First-principles data

1. gas-phase reaction W(nPr)F5 → WF5 + nPr: a collision-limit estimate on r2SCAN-D4//PBE0-D3(BJ) (remark: not checked against measurements) common logarithm of an upper bound on the high-pressure-limit rate constant in s⁻¹ at 200 °C -1.8, common logarithm of an upper bound on the high-pressure-limit rate constant in s⁻¹ at 300 °C 2.1, common logarithm of an upper bound on the high-pressure-limit rate constant in s⁻¹ at 400 °C 4.9
2. gas-phase reaction Nb(NtBu)(OMe)3 → Nb(NtBu)(OMe)2 + OMe: a collision-limit estimate on CCSD(T)//PBE0-D3(BJ) (remark: not checked against measurements) common logarithm of an upper bound on the high-pressure-limit rate constant in s⁻¹ at 200 °C -28.9, common logarithm of an upper bound on the high-pressure-limit rate constant in s⁻¹ at 300 °C -20.3, common logarithm of an upper bound on the high-pressure-limit rate constant in s⁻¹ at 400 °C -14.3
3. gas-phase reaction Ir(iPr-amd)(cod) → Ir(iPr-amd) + cod, cod: 1,5-cyclooctadiene, iPr-amd: N,N'-diisopropylacetamidinato: a collision-limit estimate on r2SCAN-D4//PBE0-D3(BJ) (remark: not checked against measurements) common logarithm of an upper bound on the high-pressure-limit rate constant in s⁻¹ at 200 °C -31.4, common logarithm of an upper bound on the high-pressure-limit rate constant in s⁻¹ at 300 °C -22.2, common logarithm of an upper bound on the high-pressure-limit rate constant in s⁻¹ at 400 °C -15.7
4. the gas-phase reaction [Ge(OiPr)2]2 → 2 Ge(OiPr)2: a collision-limit estimate on ωB97M(2)//PBE0-D3(BJ) (remark: not checked against measurements; at the collision or kT/h limit) common logarithm of an upper bound on the high-pressure-limit rate constant in s⁻¹ at 400 °C 13.1